First-principles data

| Formula | Case | Method | Remark | Ta-N distance at the transition state (a bond that the reaction breaks) [Å] | Lower bound on the transition state's imaginary frequency [cm-1] |
|---|---|---|---|---|---|
| bare TiN(100) facet | reaction Ta(NMe2)5 → Ta(NMe2)4* + NMe2* (dissociative adsorption), 1.16 nm² simulation cell | r2SCAN+rVV10 | crowded by its periodic images; its electronic state is in doubt | 2.62 | 45 |